First-principles data

With HISS, we obtain for the (10-10) surface of Mg3RhCu2In3 (P-62m) (19.7 Å film) a work function φ of 4.15 eV. With HSE06, we obtain for VAlO3 (P2_1/m, no. 11) (remark: not the ground state) a V/N of 10.8 Å³ per atom.